Simulation summary

[r2SCAN with spin–orbit coupling] CaPdSn2 (space group Cmcm), r2SCAN-relaxed structure, a < c < b: specific Sharvin conductance, (111) plane = 0.408 ×10¹⁵ S/m²
[GGA-PBEsol] KP2Rh2 (space group I4/mmm), relaxed using the r2SCAN functional: specific Sharvin conductance, (001) plane = 0.0846 ×10¹⁵ S/m², specific Sharvin conductance, (100) plane = 0.393 ×10¹⁵ S/m², specific Sharvin conductance, (110) plane = 0.386 ×10¹⁵ S/m², specific Sharvin conductance, (101) plane = 0.378 ×10¹⁵ S/m², specific Sharvin conductance, (111) plane = 0.379 ×10¹⁵ S/m²
[r2SCAN with spin–orbit coupling] La3Te4 (space group I-43d), r2SCAN structure (remark: without dispersion, so weakly bound layers or chains may lie too far apart): specific Sharvin conductance, (001) plane = 0.245 ×10¹⁵ S/m², specific Sharvin conductance, (110) plane = 0.249 ×10¹⁵ S/m², specific Sharvin conductance, (111) plane = 0.260 ×10¹⁵ S/m²
[LAK] SrAu2Al2 (space group P4/nmm), r2SCAN structure: specific Sharvin conductance, (001) plane = 0.292 ×10¹⁵ S/m², specific Sharvin conductance, (100) plane = 0.633 ×10¹⁵ S/m², specific Sharvin conductance, (110) plane = 0.602 ×10¹⁵ S/m², specific Sharvin conductance, (101) plane = 0.607 ×10¹⁵ S/m², specific Sharvin conductance, (111) plane = 0.590 ×10¹⁵ S/m²
[r²SCAN] Zr5Ge3 (space group P63/mcm), r2SCAN structure: specific Sharvin conductance, (0001) plane = 0.357 ×10¹⁵ S/m², specific Sharvin conductance, (10-10) plane = 0.238 ×10¹⁵ S/m², specific Sharvin conductance, (11-20) plane = 0.241 ×10¹⁵ S/m², specific Sharvin conductance, (10-11) plane = 0.331 ×10¹⁵ S/m²
[HSE] AuHf2 (space group I4/mmm), relaxed using the r2SCAN functional: specific Sharvin conductance, (001) plane = 0.258 ×10¹⁵ S/m², specific Sharvin conductance, (100) plane = 0.355 ×10¹⁵ S/m², specific Sharvin conductance, (110) plane = 0.388 ×10¹⁵ S/m², specific Sharvin conductance, (101) plane = 0.349 ×10¹⁵ S/m², specific Sharvin conductance, (111) plane = 0.383 ×10¹⁵ S/m²
[LAK] NiScSn (space group Pnma), relaxed using the r2SCAN functional, b the shortest axis and c the longest: specific Sharvin conductance, (001) plane = 0.313 ×10¹⁵ S/m², specific Sharvin conductance, (100) plane = 0.418 ×10¹⁵ S/m², specific Sharvin conductance, (010) plane = 0.506 ×10¹⁵ S/m², specific Sharvin conductance, (110) plane = 0.478 ×10¹⁵ S/m², specific Sharvin conductance, (101) plane = 0.385 ×10¹⁵ S/m², specific Sharvin conductance, (011) plane = 0.470 ×10¹⁵ S/m²
[r2SCAN with spin–orbit coupling] Au3K2 (space group Immm), r2SCAN-optimized geometry with lattice parameters a < b < c: specific Sharvin conductance, (001) plane = 0.123 ×10¹⁵ S/m², specific Sharvin conductance, (100) plane = 0.282 ×10¹⁵ S/m², specific Sharvin conductance, (010) plane = 0.301 ×10¹⁵ S/m², specific Sharvin conductance, (110) plane = 0.333 ×10¹⁵ S/m², specific Sharvin conductance, (101) plane = 0.271 ×10¹⁵ S/m², specific Sharvin conductance, (011) plane = 0.280 ×10¹⁵ S/m²
[LAK] In3Mg (space group Pm-3m), relaxed using the r2SCAN functional: specific Sharvin conductance, (001) plane = 0.791 ×10¹⁵ S/m², specific Sharvin conductance, (110) plane = 0.801 ×10¹⁵ S/m², specific Sharvin conductance, (111) plane = 0.779 ×10¹⁵ S/m²
[r2SCAN with spin–orbit coupling] CaCuIn2 (space group Cmcm), r2SCAN-relaxed structure, a < c < b: specific Sharvin conductance, (111) plane = 0.407 ×10¹⁵ S/m²
[r²SCAN] Li2Ga (space group Cmcm), r2SCAN structure, axes c < a < b: specific Sharvin conductance, (111) plane = 0.494 ×10¹⁵ S/m²
[GGA-PBEsol] AlSiSr (space group P-6m2), relaxed using the r2SCAN functional: specific Sharvin conductance, (0001) plane = 0.313 ×10¹⁵ S/m², specific Sharvin conductance, (10-10) plane = 0.434 ×10¹⁵ S/m², specific Sharvin conductance, (11-20) plane = 0.431 ×10¹⁵ S/m², specific Sharvin conductance, (10-11) plane = 0.408 ×10¹⁵ S/m²